First-principles data

When Co<sub>2</sub>W in C2/m is calculated with r2SCAN meta-GGA, the formation energy is 0.22 eV/atom.
We ran r2SCAN+D3(BJ) on C<sub>6</sub>H<sub>7</sub>IO<sub>3</sub> in P1 and found that its formation energy is -0.24 eV/atom.